Q: What does HSE06 (partly with r2SCAN force constants) + T-matrix and Boltzmann transport give for a substitutional In impurity at the Ge site in zinc-blende GeSi (ordered model, q = -1, n_def = 1×10²⁰ cm⁻³, T = 300 K, BTE-RTA without phonon-carrier scattering) (remark: the same calculation in r2SCAN missed its lab check on dopants that give free carriers; the real, disordered material conducts heat much less well)?
A: The 50% accumulation frequency of the lattice thermal conductivity is 1.6 THz and the phonon MFP Λ at κ_cum/κ_L = 50% is 880 nm.